{"formula": "amorphous Ga2O3", "case": "O atom (bonded to 4 Ga; to 3 Ga without the defect; 3.01 Å from the defect) at interstitial H (charge +1; as a hydroxyl; nearest metals Ga at 2.4 Å, Ga at 2.5 Å, Ga at 2.8 Å, Ga at 3.0 Å and Ga at 3.1 Å)", "xc": "HSE06 on r2SCAN geometries", "remark": "such values missed their lab check; a learned potential made the glass; includes a lasting rearrangement of the glass", "quadrupole coupling C_Q of ¹⁷O [MHz]": -4.38}
{"formula": "amorphous In-Ga-Zn-O (In:Ga:Zn = 2:1:3)", "case": "In atom (with a share of the trapped electrons; neighbours O at 2.10, 2.30, 2.30, 2.39 and 2.43 Å; nearest metal In at 2.73 Å; 1.76 Å from the defect) at an O vacancy with one H 2.2 Å away (charge -1; as H on metal; the missing O was bonded to 1 Ga and 2 Zn; the metals nearest to the vacant site are In at 1.6 Å, In at 1.8 Å, Ga at 2.5 Å, Zn at 2.6 Å and Zn at 3.2 Å)", "xc": "DFT (r2SCAN)", "remark": "not checked against measurements; a learned potential made the glass; the structure isn't a minimum in HSE06; metals trap two of the electrons, and in HSE06 such forms are almost never as stable as charge +1; includes a lasting rearrangement of the glass; without the cell's charged background, about 0.2 eV higher per unit of positive charge; with the core hole its sign may differ", "initial-state In 1s binding-energy shift (relative to its element's mean in the defect-free film) [eV]": 0.29, "initial-state In 1s binding-energy shift (relative to the same atom without the defect) [eV]": 0.21}
{"formula": "tetragonal Ti2CN", "sg": "I41/amd", "case": "Ir_N, ordered alloy", "xc": "DFT (r2SCAN)", "remark": "not checked against measurements", "solution energy (against bulk Ir and N2) [eV]": 7.91}
{"formula": "bare Ge(100), with buckled dimers (p(2×2))", "case": "surface Ge atom (bonded to 4 Ge, and to Ti of the adsorbate; 1.7 Å below the adsorbate-free surface's top heavy atom) beside the adsorbed product of the step TiCl4 → TiCl3* + Cl*, coverage 0.78 per nm²", "xc": "r2SCAN+rVV10", "remark": "the product may have lower forms", "shortest bond length Ge-Ge [Å]": 2.47, "longest bond length Ge-Ge [Å]": 2.53, "bond length Ge-Ti (to the adsorbate) [Å]": 3.00}
{"formula": "cubic Y2O3", "case": "nearest-neighbor V_O–Al_Y pair, charge +1, spin 1/2, on the Y site with 6 O at a mean 2.28 Å, about C1 symmetry, nucleus: Al with 4 O at 1.83 to 1.88 Å, part of the defect, 3.72 Å from the atom with the most spin", "xc": "hybrid DFT (HSE06)", "remark": "the isotropic part lacks core polarization", "isotropic ²⁷Al hyperfine coupling a [MHz]": -5.73, "axial ²⁷Al hyperfine coupling b (A∥ = a + 2b) [MHz]": 0.83}
{"formula": "amorphous Zn2SiO4", "case": "reaction Si-O + CH3OH → Si-OCH3 + H-O of one molecule with one Si-O bond, at one 1.65 Å bond picked as typical, with the attacked Si bonded to 4 O, and the leaving O to 1 Si and 2 Zn at angles of 90° and 161° to the bond", "xc": "transition-state theory on r2SCAN+rVV10", "remark": "not checked against measurements; a learned potential made the glass; other bonds change too; the search is unsure in glasses with a metal; includes the molecule's move from another atom, where it may react more easily; the attacked bond doesn't fully break; no tunnelling or back reaction", "log10 of the rate constant in s⁻¹ (once the molecule is beside the bond, 400 °C)": 6.7, "log10 of the rate constant in s⁻¹ (once the molecule is beside the bond, 900 °C)": 9.5}
{"formula": "amorphous HfO2 with 6.7 F per nm²", "case": "surface F atom (bonded to Hf; 1.7 Å below the adsorbate-free surface's top heavy atom) beside intact adsorbed CO2, coverage 0.84 per nm²", "xc": "r2SCAN+rVV10", "remark": "one small patch, and a learned potential made the glass; the surface is metastable, as it has a lower form; a bond of the surface opens", "bond length F-Hf [Å]": 1.96}
{"formula": "cubic AlSb", "sg": "F-43m", "case": "Al recoil, 4 Sb nearest neighbours, 144-atom supercell at 0 K, initial velocity ~3° from [110] and 38° from the vector to one of those neighbours, aimed to pass 0.2 Å from the Al atom 4.4 Å ahead", "xc": "r2SCAN molecular dynamics", "remark": "not checked against measurements; the damage lies in a narrow window, as a stronger kick left none; from the kinematics of one head-on collision with a free atom", "minimum Xe ion energy to give the threshold recoil (for any lasting damage) [eV]": 20.2, "minimum electron energy to give the threshold recoil (for any lasting damage) [keV]": 125}
{"formula": "rutile SnO2", "sg": "P42/mnm", "case": "S on O's site, net spin 1 μB at charge +1 and 0 μB at charge 0", "xc": "HISS", "remark": "one charge is never the lowest (negative U)", "mass-weighted displacement ΔQ between the charge states (+1/0) [amu^½ Å]": 2.88, "largest displacement of an atom between the charge states (+1/0) [Å]": 0.29}
{"formula": "CdTe", "case": "nearest-neighbor V_Te–Ag_Cd pair, charge +1, atom: Cd with 3 Te at 2.76 to 2.77 Å, 3.5 Å from the defect", "xc": "PBEsol ΔSCF on r2SCAN geometries", "remark": "such values missed their lab check, which had only other elements", "core-level Cd 3d binding-energy shift (relative to the perfect crystal) [eV]": 0.70}
{"formula": "zinc-blende SiC", "case": "Au_Si, 3C polytype, charge -2, spin 1/2, about Cs symmetry, nucleus: Si with 4 C at 1.81 to 1.90 Å, 4.99 Å from the atom with the most spin", "xc": "DD-PBE0 on HSE06 geometries", "net spin on the atom (in its Voronoi cell) [electrons]": 0.009}
{"formula": "cubic ordered In0.25Al0.75P", "sg": "P-43m", "case": "Mn_Al, ordered phase of the alloy, optimal growth conditions for incorporation, chemical potentials of -1.01 eV (Mn) and -1.28 eV (Al) relative to their elemental references", "xc": "r2SCAN with HSE06 band edges", "remark": "not checked against measurements", "formation energy with Fermi level at valence band top (charge +2) [eV]": 0.99, "formation energy with Fermi level at valence band top (charge +1) [eV]": 0.68, "formation energy with Fermi level at valence band top (charge 0) [eV]": 1.13, "formation energy with Fermi level at valence band top (charge -1) [eV]": 1.97, "formation energy with Fermi level in mid gap [eV]": 0.77}